Computed values

Formula & Case & Functional & Remark & Result \\
\hline
AlH(dmap) adsorbed on Al-terminated NiAl(100) & dmap: 1-dimethylamino-2-propoxide & rev-vdW-DF2 & - & shortest adsorbate-surface Al-Al bond length 2.54 Å; shortest Al–Ni bond length between adsorbate and surface 2.96 Å; shortest O–Al bond length between adsorbate and surface 1.87 Å; shortest H–Al bond length between adsorbate and surface 1.72 Å; longest C-C bond length in the adsorbate 1.53 Å; aluminum–oxygen bond length in the adsorbate 1.90 Å \\
Al(N(CH3)2)3 adsorbed on Al-terminated θ-CuAl2(001) precovered with 2.2 Me-amd per nm² & 1.83 nm² cell, Me-amd: N,N'-dimethylacetamidinate & rev-vdW-DF2 & the layer rearranges into a higher form than its reference, and a lower one may exist; the layer has a lower arrangement that the search missed & shortest adsorbate-surface Al-Al bond length 2.69 Å; shortest N–Al bond length between adsorbate and surface 2.01 Å; longest Al-N bond length in the adsorbate 1.97 Å; longest C-N bond length in the adsorbate 1.48 Å \\